Crystal	Symmetry	Method	Magnetic moment [μB/atom]
B11V4	P6/mmm	r2SCAN meta-GGA	0.0